DFT results

trigonal intermetallic PdAuSnBi (space group P3m1) was studied in r2SCAN, where its formation energy per atom equals -0.2 eV per atom.